Crystal & Symmetry & System & Functional & Calculated smallest direct gap [eV] \\
\hline
Pb$_2$O$_3$ & R$\bar{3}$, no. 148 & (11$\bar{2}$0) slab, 11.5 Å thick film & optPBE-vdW & 1.193 \\
BiMgSrI & R$\bar{3}$m, no. 166 & - & HSE06+D3 & 1.977 \\